Computed values

Formula & Space group & Case & Functional & Remark & Result \\
\hline
SiH$_3$N(CH$_3$)$_2$* → N(CH$_3$)$_2$* + SiH$_3$* on I-precovered, Si-terminated NbSi$_2$(10$\bar{1}$2) (5.2 I/nm²) & - & 1.53 nm² surface supercell & rev-vdW-DF2 & this method missed its lab check on clean surfaces' barriers; the layer rearranges into a higher form than its reference, and a lower one may exist; it binds differently on the clean surface; further bonds break past the saddle & change in transition-state energy from the clean surface, with both energies relative to the gas 2.07 eV \\
h-BN & - & oxygen substituting for nitrogen ($\mathrm{O_{N}}$), total magnetization (μB): 0 for q = +1, 1 for q = 0 & HSE06 hybrid DFT & such energies were too low in their lab check & vertical optical ionization energy, electron to the conduction band, initial charge state 0 2.26 eV; vertical emission energy for radiative capture of a hole by the defect in charge state 0 3.28 eV \\
cyclopentadienyl adsorbate on Ir(100) & - & - & r²SCAN+rVV10//rev-vdW-DF2 & the same calculation in rev-vdW-DF2 missed its lab check & formation energy ΔE$_f$ with respect to gaseous CH$_4$ and H$_2$ 3.26 eV \\
Ru(0001), with a quarter layer of O in hcp hollows (2×2) & - & Cr atom (bonded to 6 C, and to 3 Ru of the surface) of intact adsorbed Cr(CO)6, coverage 0.99 per nm² & PBEsol ΔSCF on r²SCAN+rVV10 geometries & not checked against measurements; at best metastable, as a reacted form is lower; less sure for a transition metal in a compound & Cr 2p3/2 BE shift from Cr with 6 bonded C neighbors in Cr(CO)$_6$ vapor (WF of the adsorbate-free surface added) -1.91 eV \\
an In dangling bond (backed by two P and one O) near the interface of Al2O3 on In-terminated InP(001) & - & 0.5 Å into the InP from interface 1, the upper cation-terminated (001) face of InP against Al2O3, total charge 0, reaction: In• + HCl → In-Cl + H & r²SCAN+rVV10 & one path at one site in one model; the released atom ends up bonded, not free; a higher saddle may be missing; not checked against measurements & ΔE$_{TS}$ vs. DB⁰ + HCl(g) 0.12 eV \\
single Ni atom adsorbed on Rh(111) & - & - & transition-state theory on RPBE with PBEsol's prefactor & the same calculation in r2SCAN+rVV10 missed its lab check on barriers; only a scale, as the barrier is under 3 kT & surface-diffusion hop rate per path, lowest-barrier direction, 400 °C 2.1e+11 s⁻¹ \\
polar orthorhombic (Pca21) Hf0.5Zr0.5O2 with La on 6.25% of the cation sites and Cl on 3.12% of the anion sites & - & stress-free, one quasi-random Hf15Zr15La2O62Cl2 cell & r2SCAN meta-GGA & not checked against measurements & lattice parameter a 5.333 angstrom; b-axis length 5.116 angstrom; lattice parameter c 5.141 angstrom \\
ZnInGaO4 & R3m & Be on In's site, ordered model, charge -1, Be relaxed off the site, no free-carrier scattering, 1e20 defects/cm³ & PBEsol (partly with r²SCAN force constants) + T-matrix and Boltzmann transport & the same calculation in r2SCAN missed its lab check on dopants that give free carriers; the defect's scattering is probably a little low; the real, disordered material conducts heat much less well & lattice thermal conductivity along the c axis at 300 K 14.8 W m-1 K-1 \\
surface reaction Pt(CH$_3$)_ads → Pt(CH$_2$)_ads + H_ads on single-crystal Pt(111) & - & - & RPBE//rev-vdW-DF2 & the barrier may be too low, as DFT didn't follow the whole path & E$_a$ from the adsorbed reactant 1.02 eV \\
Si₂Ge≡Si• centre near the interface of SiO$_2$ on Si$_{0.75}$Ge$_{0.25}$(110) pseudomorphically strained to Si & - & 0.8 Å into the Si0.75Ge0.25 from interface 2, total charge +1, reaction: Si-H + H in a bond of the channel → bare Si + H2 & r2SCAN meta-GGA & one path at one site in one model; the same calculation in HSE06 missed its lab check & reverse energy barrier 0.61 eV \\
m-ZrO$_2$ & - & scandium-scandium pair ($\mathrm{Sc_{Zr}}$–$\mathrm{Sc_{Zr}}$), charge -1, spin 1/2, about C1 symmetry, nucleus: O with 2 Sc at 2.15 to 2.19 Å and 1 Zr at 2.24 Å, with the most spin & DD-PBE0 on HSE06 geometries & this charge is never the stable one & isotropic ¹⁷O hyperfine constant A$_{iso}$ -39.5 MHz; ¹⁷O anisotropic hfi parameter (A∥ − a)/2 -124 MHz; ¹⁷O quadrupole coupling constant -15.0 MHz; spin density integrated over the atom's Voronoi cell 0.854 electrons \\
a single Pd adatom on monolayer MoTe2 & - & - & transition-state theory on PBEsol with r²SCAN+rVV10's prefactor & the same calculation in r2SCAN+rVV10 missed its lab check on barriers & surface-diffusion hop rate per path, lowest-barrier direction, 25 °C 6700 s⁻¹; surface-diffusion hop rate per path, lowest-barrier direction, 100 °C 400000 s⁻¹; surface-diffusion hop rate per path, lowest-barrier direction, 250 °C 4.3e+07 s⁻¹; surface-diffusion hop rate per path, lowest-barrier direction, 400 °C 5.8e+08 s⁻¹ \\